First-principles data

We ran r2SCAN on Si-vacancy-assisted migration of Si-site As in 3C-SiC (space group #216) (path: the lowest for long-range travel, charge 0) (remark: not checked against measurements) and found that its migration energy barrier is 4.36 eV.

We ran r2SCAN on Ru migration by the interstitial mechanism in zinc-blende ZnS (space group F-43m) (path: the lowest for long-range travel, charge 0) (remark: not checked against measurements) and found that its migration energy barrier is 0.66 eV, its migration volume ΔVm = ∂Em/∂P is 8.1 Å3, its biaxial strain sensitivity of the activation energy for migration, (001) plane, tension positive, signed minimum over orientations is -45 meV/%, its dE_m/dε for in-plane biaxial strain, (001) plane (ε > 0 in tension, max. over orientations) is -6 meV/%, its minimum strain derivative of the migration barrier over orientations, uniaxial stress along [110] (tensile strain positive) is -47 meV/% and its highest change in migration barrier per unit tensile strain over all orientations, uniaxial stress along [110] is 11 meV/%.

We ran optB86b-vdW on r2SCAN geometries on vacancy-assisted Cu migration in RhSi (space group #62) (Rh-substitutional, in a pair with V_Rh, axes chosen so that c > a > b) (remark: not checked against measurements; an upper bound; activation energies built on it missed their lab check) and found that its diffusion barrier along [010] is 2.85 eV, its upper bound on Em for in-plane migration in (001) is 3.03 eV, its upper bound on the 3D migration barrier is 3.33 eV and its E_saddle,max (solute hops) − E_min (solute–vacancy pair) is 1.97 eV.

We ran optB86b-vdW on r2SCAN geometries on diffusion of interstitial Mn in NiSi2 (space group #225) (remark: not checked against measurements) and found that its Em (3D) is 3.57 eV and its solution energy at the highest saddle point, relative to bulk Mn is 3.76 eV.

When diffusion of the pair of substitutional W and a vacancy on Ti sites along the (011) twin boundary in C54 TiSi2 (a < b < c) is calculated with RPBE (remark: not checked against measurements), the migration energy barrier in the [100] direction is 4.36 eV, the migration energy barrier in the [01-1] direction is 4.18 eV, the minimum migration barrier over directions, relative to the bulk value is -1.00 eV and the migration barrier in the easiest direction minus the bulk's, plus the segregation energy is -1.31 eV.

We ran RPBE on r2SCAN geometries on vacancy-assisted Y migration in CoSi2 (space group #225) (substitutional on the Co site, paired with V_Co) (remark: not checked against measurements; activation energies built on it missed their lab check) and found that its Em (3D) is 2.49 eV and its E_saddle,max (solute hops) − E_min (solute–vacancy pair) is 2.59 eV.

When vacancy-assisted In migration in TiSi (space group #62) (substituting for Si, with an Si vacancy partner, cell setting b < c < a) is calculated with r2SCAN (remark: not checked against measurements; activation energies built on it missed their lab check), the diffusion barrier along [100] is 3.36 eV, the upper bound on the 3D migration barrier is 3.66 eV and the E_saddle,max (solute hops) − E_min (solute–vacancy pair) is 2.80 eV.

When Fe migration by the vacancy mechanism in zinc-blende GaAs (space group F-43m) (path: the lowest for long-range travel, on Ga's site, paired with a vacancy of Ga, charge -3) is calculated with r2SCAN, the migration energy barrier is 1.91 eV.

When vacancy-assisted Li migration in TaN (space group #187) (substitutional on the Ta site, paired with V_Ta) is calculated with RPBE on r2SCAN geometries (remark: not checked against measurements; a structure wasn't relaxed in its final electronic state; activation energies built on it missed their lab check), the migration barrier within the (001) plane is 2.70 eV, the upper bound on the 3D migration barrier is 4.41 eV and the E_saddle,max (solute hops) − E_min (solute–vacancy pair) is 0.52 eV.

When diffusion of the interstitial B along the Σ9 (221)[1-10] symmetric tilt grain boundary in CsCl-type RuAl is calculated with PBEsol (remark: not checked against measurements; some host atoms leave their sites in the lowest form), the migration energy barrier in the [1-10] direction is 2.06 eV, the migration energy barrier in the [11-4] direction is 2.52 eV, the minimum migration barrier over directions, relative to the bulk value is 0.69 eV and the migration barrier in the easiest direction minus the bulk's, plus the segregation energy is -1.07 eV.

We ran optB86b-vdW on r2SCAN geometries on diffusion of interstitial Ta in NbSi2 (space group #180) (remark: not checked against measurements) and found that its diffusion barrier along [001] is 0.86 eV, its Em (3D) is 1.10 eV, its solution energy at the highest saddle point, relative to bulk Ta is 5.47 eV, its energy cost of the true interstitial over the most stable form, where it replaces a host atom on its site is 0.09 eV and its activation energy for migration as a true interstitial, with no stop on a host atom's site is 0.77 eV.

We ran PBEsol on the Mo adatom on Si-terminated C11b MoSi2(001) (ideal cut, lowest-energy termination) (remark: the same calculation in r2SCAN missed its lab check on pure metals' adatoms; its lowest form is Mo on Si's site plus Si adatom; this ideal face wouldn't be stable in equilibrium) and found that its migration energy barrier is 1.14 eV, its migration barrier counted from the lowest metastable state on its path is 0.60 eV and its saddle-point energy relative to the unreconstructed defect is 0.50 eV.

We ran optB86b-vdW on r2SCAN geometries on vacancy-assisted W migration in NbB2 (space group #191) (substitutional on the Nb site, paired with V_Nb) (remark: not checked against measurements; activation energies built on it missed their lab check) and found that its migration barrier within the (001) plane is 5.66 eV, its upper bound on the 3D migration barrier is 8.28 eV and its E_saddle,max (solute hops) − E_min (solute–vacancy pair) is 5.41 eV.

We ran RPBE on r2SCAN geometries on vacancy-assisted Si migration in ZrC (space group #225) (substitutional on the C site, paired with V_C) (remark: not checked against measurements; activation energies built on it missed their lab check) and found that its Em (3D) is 2.47 eV and its E_saddle,max (solute hops) − E_min (solute–vacancy pair) is 2.47 eV.

When diffusion of the Cu self-interstitial along the Σ5 (310)[001] symmetric tilt grain boundary in θ-CuAl2 is calculated with r2SCAN (remark: not checked against measurements), the migration energy barrier in the [001] direction is 1.19 eV, the migration energy barrier in the [1-30] direction is 1.79 eV, the minimum migration barrier over directions, relative to the bulk value is 0.44 eV and the migration barrier in the easiest direction minus the bulk's, plus the segregation energy is -0.64 eV.

When vacancy-assisted Pd migration in AlIr (space group #221) (substitutional on the Ir site, paired with V_Ir) is calculated with RPBE on r2SCAN geometries (remark: not checked against measurements; an upper bound; activation energies built on it missed their lab check), the Em (3D) is 4.28 eV and the E_saddle,max (solute hops) − E_min (solute–vacancy pair) is 2.63 eV.

We ran PBEsol on diffusion of the pair of substitutional Ru and a vacancy on Ni sites along the (110) twin boundary in MnP-type NiSi (remark: not checked against measurements) and found that its migration energy barrier in the [001] direction is 2.39 eV, its migration energy barrier in the [1-10] direction is 2.39 eV, its minimum migration barrier over directions, relative to the bulk value is -0.42 eV and its migration barrier in the easiest direction minus the bulk's, plus the segregation energy is -0.95 eV.

When vacancy-assisted Sb migration in AlNi (space group #221) (substitutional on the Al site, paired with V_Al) is calculated with PBEsol on r2SCAN geometries (remark: not checked against measurements; an upper bound; activation energies built on it missed their lab check), the Em (3D) is 2.27 eV and the E_saddle,max (solute hops) − E_min (solute–vacancy pair) is 1.68 eV.

We ran r2SCAN on Mg migration by the interstitial mechanism in MoC (space group P-6m2) (remark: not checked against measurements) and found that its migration barrier within the (001) plane is 1.78 eV, its upper bound on the 3D migration barrier is 3.68 eV and its solution energy at the highest saddle point, relative to bulk Mg is 9.71 eV.

We ran r2SCAN on diffusion of the pair of substitutional W and a vacancy on Rh sites in bulk CsCl-type RhAl (remark: not checked against measurements) and found that its activation energy for migration is 3.80 eV.

When vacancy-assisted Pt migration in Hf (space group #194) (substitutional on the Hf site, paired with V_Hf) is calculated with r2SCAN (remark: not checked against measurements), the migration barrier within the (001) plane is 0.88 eV, the upper bound on the 3D migration barrier is 0.97 eV, the E_saddle,max (solute hops) − E_min (solute–vacancy pair) is 0.88 eV and the solute–vacancy binding energy (positive = attractive) is 0.16 eV.

When diffusion of interstitial Pt in Nb4N3 (space group #139) is calculated with RPBE on r2SCAN geometries (remark: not checked against measurements), the migration barrier within the (001) plane is 3.22 eV, the upper bound on the 3D migration barrier is 3.72 eV and the solution energy at the highest saddle point, relative to bulk Pt is 7.02 eV.

We ran optB86b-vdW on r2SCAN geometries on diffusion of interstitial Ir in Ti2CN (space group #141) (atomically ordered alloy) (remark: not checked against measurements) and found that its diffusion barrier along [100] is 0.72 eV, its Em (3D) is 1.05 eV and its solution energy at the highest saddle point, relative to bulk Ir is 10.30 eV.

We ran PBEsol on r2SCAN geometries on vacancy-assisted Ga migration in TaC (space group #225) (substitutional on the C site, paired with V_C) (remark: not checked against measurements; activation energies built on it missed their lab check) and found that its Em (3D) is 3.42 eV and its E_saddle,max (solute hops) − E_min (solute–vacancy pair) is 3.42 eV.

We ran r2SCAN on Be migration by the vacancy mechanism in Mo3Si (space group Pm-3n) (on Mo's site, paired with a vacancy of Mo) (remark: not checked against measurements; an upper bound; activation energies built on it missed their lab check) and found that its Em (3D) is 1.52 eV and its E_saddle,max (solute hops) − E_min (solute–vacancy pair) is 0.42 eV.

We ran PBEsol on diffusion of interstitial Ni in HfSiO4 (space group #141) (path: the lowest for long-range travel along one line, charge +2) (remark: not checked against measurements) and found that its migration energy barrier is 0.69 eV and its migration volume ΔVm = ∂Em/∂P is 2.0 Å3.

When vacancy-assisted W migration in Ni3Si (space group #221) (substitutional on the Ni site, paired with V_Ni) is calculated with optB86b-vdW on r2SCAN geometries (remark: not checked against measurements; an upper bound; activation energies built on it missed their lab check), the Em (3D) is 0.88 eV and the E_saddle,max (solute hops) − E_min (solute–vacancy pair) is 0.71 eV.

When diffusion of interstitial Ag in ZrB2 (space group #191) is calculated with optB86b-vdW on r2SCAN geometries (remark: not checked against measurements; a lower path may be missing), the migration barrier within the (001) plane is 3.83 eV, the upper bound on the 3D migration barrier is 4.04 eV and the activation energy for migration as a true interstitial, with no stop on a host atom's site is 0.15 eV.

When diffusion of interstitial Pt in cubic Sc2O3 (space group #206) (path: the lowest for long-range travel, charge +2) is calculated with PBEsol (remark: not checked against measurements), the migration energy barrier is 1.27 eV.

When Cr migration by the interstitial mechanism in ZrSi2 (space group Cmcm) (axes c < a < b) is calculated with PBEsol on r2SCAN geometries (remark: not checked against measurements), the migration barrier within the (010) plane is 3.68 eV, the upper bound on the 3D migration barrier is 5.82 eV and the solution energy at the highest saddle point, relative to bulk Cr is 4.12 eV.

We ran PBEsol on r2SCAN geometries on Li migration by the interstitial mechanism in Ti2AlC (space group P63/mmc) (remark: not checked against measurements) and found that its migration barrier within the (001) plane is 0.48 eV, its upper bound on the 3D migration barrier is 4.49 eV and its solution energy at the highest saddle point, relative to bulk Li is 1.59 eV.

When vacancy-assisted W migration in AlV2C (space group #194) (substitutional on the Al site, paired with V_Al) is calculated with r2SCAN (remark: not checked against measurements; activation energies built on it missed their lab check), the migration barrier within the (001) plane is 1.52 eV and the E_saddle,max (solute hops) − E_min (solute–vacancy pair) is 1.52 eV.